Simulation summary

We ran GGA-PBEsol on hexagonal HfBeB [P63/mmc] and found that its logarithmic mean energy of the phonons that couple is 31.7 meV, its London penetration depth without defects is 40 nm, its coherence length without defects is 1297 nm and its product of λ and the phonons' mean square energy is 879 meV².

When Zr2P3S [P4mm] is calculated with GGA-PBEsol, the logarithmic mean energy of the phonons that couple is 21.1 meV, the London penetration depth without defects is 51 nm, the coherence length without defects is 444 nm, the spread of the superconducting gap over the Fermi surface is 136 % and the product of λ and the phonons' mean square energy is 342 meV².

We ran GGA-PBEsol on ErNb4C5 [R-3m] and found that its logarithmic mean energy of the phonons that couple is 28.5 meV, its London penetration depth without defects is 56 nm, its coherence length without defects is 43 nm, its spread of the superconducting gap over the Fermi surface is 39 % and its product of λ and the phonons' mean square energy is 1241 meV².

We ran GGA-PBEsol on tetragonal LaNiPb [I41md] and found that its logarithmic mean energy of the phonons that couple is 5.1 meV, its London penetration depth without defects is 91 nm, its coherence length without defects is 105 nm, its spread of the superconducting gap over the Fermi surface is 41 % and its product of λ and the phonons' mean square energy is 55 meV².

We ran GGA-PBEsol on trigonal Ra3BaPt2 [P3m1] and found that its logarithmic mean energy of the phonons that couple is 5.5 meV and its product of λ and the phonons' mean square energy is 7 meV².

When rock-salt ScC [Fm-3m] is calculated with GGA-PBEsol, the logarithmic mean energy of the phonons that couple is 40.4 meV, the London penetration depth without defects is 35 nm, the coherence length without defects is 77 nm, the spread of the superconducting gap over the Fermi surface is 64 % and the product of λ and the phonons' mean square energy is 1175 meV².

When YIrP [I41md] is calculated with GGA-PBEsol, the logarithmic mean energy of the phonons that couple is 10.7 meV, the London penetration depth without defects is 71 nm, the coherence length without defects is 70 nm, the spread of the superconducting gap over the Fermi surface is 65 % and the product of λ and the phonons' mean square energy is 229 meV².

We ran GGA-PBEsol on Li2CuAl [R-3m] and found that its logarithmic mean energy of the phonons that couple is 22.4 meV and its product of λ and the phonons' mean square energy is 300 meV².

When tetragonal Pt4Zn5Ge3 [P-42m] is calculated with r²SCAN, the logarithmic mean energy of the phonons that couple is 6.3 meV, the London penetration depth without defects in r2SCAN is 48 nm, the coherence length without defects in r2SCAN is 143 nm, the spread of the superconducting gap over the Fermi surface in r2SCAN is 32 % and the product of λ and the phonons' mean square energy in r2SCAN is 121 meV².

We ran GGA-PBEsol on B2 PdBe [Pm-3m] and found that its logarithmic mean energy of the phonons that couple is 15.6 meV, its London penetration depth without defects is 34 nm, its coherence length without defects is 855 nm and its product of λ and the phonons' mean square energy is 383 meV².

We ran GGA-PBEsol on orthorhombic CaZn [Cmcm] and found that its logarithmic mean energy of the phonons that couple is 11.2 meV, its London penetration depth without defects is 47 nm, its coherence length without defects is 2788 nm and its product of λ and the phonons' mean square energy is 73 meV².

We ran GGA-PBEsol on cubic ordered Mg0.5Hg0.5 [Pm-3m] and found that its logarithmic mean energy of the phonons that couple is 7.3 meV, its London penetration depth without defects is 25 nm, its coherence length without defects is 1920 nm and its product of λ and the phonons' mean square energy is 75 meV².